r²SCAN+rVV10 gives HgSiSe3 in No. 136 a density of 5.54 g/cm³, an energy above competing phases of 30 meV/atom and a cohesive energy of 3.11 eV/atom.
r²SCAN gives tantalum monohydride in No. 119 a formation energy of -0.2 eV/atom.
r²SCAN predicts that NbMoBeB2 in No. 63 has a density of 7.15 g/cm³, a cohesive energy of 6.19 eV/atom and a states at Fermi level of 0.28 per eV per atom.
r²SCAN predicts that TiRhPt2 in No. 123 has a formation energy of -0.9 eV/atom.
r²SCAN predicts that KTaW2O9 in No. 8 has a calculated least direct gap of 3.33 eV.
r²SCAN gives BaNb2O6 in P-3 a strongest Raman line above 50 cm⁻¹ of 715 cm⁻¹, a scattering efficiency of the strongest Raman line above 50 cm⁻¹ of 374.1 10⁻⁹ per cm and steradian, a scattering efficiency of all the Raman lines above 50 cm⁻¹, longitudinal ones aside of 1321.0 10⁻⁹ per cm and steradian, a share of the strongest Raman line in the area of all above 50 cm⁻¹, longitudinal ones aside of 28 % and a highest vibration at Γ, without the longitudinal shift of 779 cm⁻¹.
r²SCAN gives RbK(IO3)2 in R3m a volume of 18 Å³/atom.
r²SCAN gives Nb5Pt3 in No. 5 a formation energy of -0.5 eV/atom.
GGA-PBEsol gives PtTl in No. 194 a phonon-limited resistivity at 300 K of 7 μΩ cm.
r²SCAN predicts that NaSrMoN3 in Pna21 has a calculated least direct gap of 2.92 eV.
r²SCAN+rVV10 predicts that Ca2BCF3 in Cmce has a net magnetic moment of 0.0 μB/atom.
HSE06+D3 gives NaInS2 in No. 166 a formation energy of -1.1 eV/atom.
r²SCAN predicts that CsLuO2 in Ima2 has a volume of 23 Å³/atom.
r²SCAN gives Li2Mg4Hf9N14 in No. 164 a calculated band gap of 0.0 eV.
r²SCAN+rVV10 predicts that Cs2GeSbAs in No. 2 has an energy above competing phases of 18 meV/atom.
r²SCAN+rVV10 gives NaZnP in No. 129 a change of the mean refractive index with pressure of -7.47 10⁻³ per GPa, a largest stress-optic coefficient of 46.8 per TPa, a largest acousto-optic figure of merit for longitudinal sound of 25.81 10⁻¹⁵ s³/kg and a largest Brillouin figure n⁷p²/ρv of 84.0 10⁻⁹ m² s/kg.